compound & case & method & remark & result \\
\hline
perovskite BaTiO3 with 2 Er for Ti and 1 O vacancy in 8 formula units & lowest arrangement found, stress-free, space group P1, pseudocubic axes a ≤ b ≤ c & PBEsol on r2SCAN+rVV10 geometries & not checked against measurements & average BEC of Ba along a 2.72 e; mean Born effective charge Z*_bb of Ba 2.73 e; average Born effective charge of Ba along the c axis 2.85 e; average BEC of Er along a 4.70 e; mean Born effective charge Z*_bb of Er 4.72 e; average Born effective charge of Er along the c axis 4.91 e \\
BaZrO3 (perovskite, 8 f.u. cell, 6 Hf in place of Zr) & one quasi-random cell, stress-free, space group P4/mmm, pseudocubic axes a ≤ b ≤ c & PBEsol on r2SCAN+rVV10 geometries & not checked against measurements & average BEC of Ba along a 2.76 e; mean Born effective charge Z*_bb of Ba 2.76 e; average Born effective charge of Ba along the c axis 2.76 e; average BEC of Hf along a 5.91 e; mean Born effective charge Z*_bb of Hf 5.91 e; average Born effective charge of Hf along the c axis 5.85 e \\